Simulation summary

formula, space group, functional, density [g/cm³], energy above competing phases [meV/atom], cohesive energy [eV/atom]
SiNF, No. 29, r2SCAN, 2.82, -28, 5.63